DFT results

TiN(111), with a full layer of O in the places of the next N, recoil ejection of N from the surface, 0.93 nm² slab at 0 K, N launched along the outward normal from 2.18 Å below the top atom, 6 bonds to substrate Ti; r2SCAN molecular dynamics (remark: not checked against measurements; it probably has to squeeze past another atom; from the kinematics of one elastic head-on hit from behind, so not a sputtering threshold); min. He ion impact energy for threshold recoil: 25.8 eV; min. Ne ion impact energy for threshold recoil: 18.4 eV; min. Ar ion impact energy for threshold recoil: 23.2 eV; min. Kr ion impact energy for threshold recoil: 36.3 eV; min. Xe ion impact energy for threshold recoil: 51.2 eV; minimum incident electron energy to transfer the threshold recoil energy: 103 keV
rearranged form of amorphous HfO2 with F, then modified (added HF: 0.8 per nm²), recoil ejection of H from the surface, H coordinated to 1 O of the surface, topmost atom 2.64 Å higher, H kicked straight out along the normal, lateral cell area 1.19 nm², 0 K; r2SCAN molecular dynamics (remark: not checked against measurements; a learned potential made the glass; from the kinematics of one elastic head-on hit from behind, so not a sputtering threshold); min. He ion impact energy for threshold recoil: 12.1 eV; min. Ne ion impact energy for threshold recoil: 42.8 eV; min. Ar ion impact energy for threshold recoil: 80.7 eV; min. Kr ion impact energy for threshold recoil: 165 eV; min. Xe ion impact energy for threshold recoil: 256 eV; minimum incident electron energy to transfer the threshold recoil energy: 3.55 keV
adsorbate-free InP(110), recoil ejection of P from the surface, 1.47 nm² slab at 0 K, P launched along the outward normal from 0.01 Å below the top atom, 3 bonds to substrate In; r2SCAN molecular dynamics (remark: not checked against measurements; from the kinematics of one elastic head-on hit from behind, so not a sputtering threshold); min. He ion impact energy for threshold recoil: 15.9 eV; min. Ne ion impact energy for threshold recoil: 6.75 eV; min. Ar ion impact energy for threshold recoil: 6.56 eV; min. Kr ion impact energy for threshold recoil: 8.18 eV; min. Xe ion impact energy for threshold recoil: 10.4 eV; minimum incident electron energy to transfer the threshold recoil energy: 84.1 keV
Mo(110), with half a layer of O in threefold hollows (2×1), then modified (added Cl: 3.6 per nm²), recoil ejection of Cl from the surface, kick along the outward normal to the Cl atom, which has 3 Cl-Mo bonds to the surface and is outermost, 1.12 nm² cell at 0 K; r2SCAN molecular dynamics (remark: this method missed its lab check on differences between elements' cohesive energies; from the kinematics of one elastic head-on hit from behind, so not a sputtering threshold); min. He ion impact energy for threshold recoil: 11.4 eV; min. Ne ion impact energy for threshold recoil: 4.50 eV; min. Ar ion impact energy for threshold recoil: 4.18 eV; min. Kr ion impact energy for threshold recoil: 4.98 eV; min. Xe ion impact energy for threshold recoil: 6.22 eV; minimum incident electron energy to transfer the threshold recoil energy: 63.3 keV
initially clean Si(100)-p(2×2) (asymmetric dimers) with 5.1 HCl/nm² added, recoil ejection of H from the surface, H coordinated to 1 Si of the surface, topmost atom 0.81 Å higher, H kicked straight out along the normal, lateral cell area 1.18 nm², 0 K; r2SCAN molecular dynamics (remark: this method missed its lab check on differences between elements' cohesive energies; from the kinematics of one elastic head-on hit from behind, so not a sputtering threshold); min. He ion impact energy for threshold recoil: 5.95 eV; min. Ne ion impact energy for threshold recoil: 21.1 eV; min. Ar ion impact energy for threshold recoil: 39.9 eV; min. Kr ion impact energy for threshold recoil: 81.5 eV; min. Xe ion impact energy for threshold recoil: 127 eV; minimum incident electron energy to transfer the threshold recoil energy: 1.76 keV
AlN(10-10) with NH2 on all top-layer Al sites and H on all top-layer N sites, one per site, recoil ejection of H from the surface, outermost H coordinated to 1 N of the surface, kicked straight out along the normal, lateral cell area 0.93 nm², 0 K; r2SCAN molecular dynamics (remark: not checked against measurements; from the kinematics of one elastic head-on hit from behind, so not a sputtering threshold); min. He ion impact energy for threshold recoil: 8.36 eV; min. Ne ion impact energy for threshold recoil: 29.7 eV; min. Ar ion impact energy for threshold recoil: 56.0 eV; min. Kr ion impact energy for threshold recoil: 114 eV; min. Xe ion impact energy for threshold recoil: 178 eV; minimum incident electron energy to transfer the threshold recoil energy: 2.47 keV
Pt(111), with a quarter layer of O in fcc hollows (2×2), recoil ejection of O from the surface, outward normal impulse on an outermost oxygen atom bound to the surface via 3 platinum neighbors, 1.07 nm² simulation cell at 0 K; r2SCAN molecular dynamics (remark: this method missed its lab check on differences between elements' cohesive energies; from the kinematics of one elastic head-on hit from behind, so not a sputtering threshold); min. He ion impact energy for threshold recoil: 6.74 eV; min. Ne ion impact energy for threshold recoil: 4.37 eV; min. Ar ion impact energy for threshold recoil: 5.28 eV; min. Kr ion impact energy for threshold recoil: 8.01 eV; min. Xe ion impact energy for threshold recoil: 11.1 eV; minimum incident electron energy to transfer the threshold recoil energy: 30.5 keV
HF-modified (5.5 nm⁻²) reconstructed a-SiO2 surface with free OH, recoil ejection of H from the surface, kick along the outward normal to the H atom and not to its ligands, which has 1 H-F bond to the surface or its ligands and lies 2.42 Å below the highest atom, 1.45 nm² cell at 0 K; r2SCAN molecular dynamics (remark: not checked against measurements; may be off, as the trajectory didn't conserve energy well; a learned potential made the glass; from the kinematics of one elastic head-on hit from behind, so not a sputtering threshold); min. He ion impact energy for threshold recoil: 9.66 eV; min. Ne ion impact energy for threshold recoil: 34.3 eV; min. Ar ion impact energy for threshold recoil: 64.7 eV; min. Kr ion impact energy for threshold recoil: 132 eV; min. Xe ion impact energy for threshold recoil: 205 eV; minimum incident electron energy to transfer the threshold recoil energy: 2.85 keV
initially adsorbate-free Al(110) slab with O added at an areal density of 8.9 nm⁻², recoil ejection of O from the surface, outward normal impulse on an outermost oxygen atom bound to the surface via 2 aluminum neighbors, 0.90 nm² simulation cell at 0 K; r2SCAN molecular dynamics (remark: this method missed its lab check on differences between elements' cohesive energies; from the kinematics of one elastic head-on hit from behind, so not a sputtering threshold); min. He ion impact energy for threshold recoil: 16.7 eV; min. Ne ion impact energy for threshold recoil: 10.9 eV; min. Ar ion impact energy for threshold recoil: 13.1 eV; min. Kr ion impact energy for threshold recoil: 19.9 eV; min. Xe ion impact energy for threshold recoil: 27.7 eV; minimum incident electron energy to transfer the threshold recoil energy: 72.9 keV
initially bare cubic TaN(100), then modified (N replaced by O: 5.2 per nm²), recoil ejection of O from the surface, outward normal impulse on an outermost oxygen atom bound to the surface via 2 tantalum neighbors, 0.77 nm² simulation cell at 0 K; r2SCAN molecular dynamics (remark: not checked against measurements; r2SCAN probably overstates the slab's magnetism; from the kinematics of one elastic head-on hit from behind, so not a sputtering threshold); min. He ion impact energy for threshold recoil: 13.9 eV; min. Ne ion impact energy for threshold recoil: 8.99 eV; min. Ar ion impact energy for threshold recoil: 10.9 eV; min. Kr ion impact energy for threshold recoil: 16.5 eV; min. Xe ion impact energy for threshold recoil: 22.9 eV; minimum incident electron energy to transfer the threshold recoil energy: 61.1 keV
bare HfN(100), recoil ejection of Hf from the surface, kick along the outward normal to the Hf atom, which has 5 Hf-N bonds to the surface and lies 0.14 Å below the highest atom, 0.82 nm² cell at 0 K; r2SCAN molecular dynamics (remark: not checked against measurements; from the kinematics of one elastic head-on hit from behind, so not a sputtering threshold); min. He ion impact energy for threshold recoil: 117 eV; min. Ne ion impact energy for threshold recoil: 27.4 eV; min. Ar ion impact energy for threshold recoil: 16.7 eV; min. Kr ion impact energy for threshold recoil: 11.5 eV; min. Xe ion impact energy for threshold recoil: 10.2 eV; minimum incident electron energy to transfer the threshold recoil energy: 535 keV